Computed values

compound	case	method	VBM depth below vacuum [eV]
WS₂	free-standing 2D crystal, two monolayers stacked with a 180° twist, sulfur over hollow sites	HSEsol	5.72